| formula | space group | system | functional | remark | E_vac − E_CBM [eV] |
|---|---|---|---|---|---|
| MgPbO2 | P4mm | sheet, 1 layer | PBE0@PBE | doubtful | 1.55 |